CsAlPo2 (space group C2/c)
functional: r²SCAN+rVV10
cesium electric field gradient (Vzz): 3.43 ×10²¹ V/m²
Cs quadrupolar asymmetry parameter ηQ: 0.95
Cs quadrupolar coupling constant CQ (absolute value): 0.284 MHz
position of the highest-frequency peak in the cesium NQR spectrum: 0.055 MHz
aluminum electric field gradient (Vzz): 0.37 ×10²¹ V/m²
Al quadrupolar asymmetry parameter ηQ: 0.45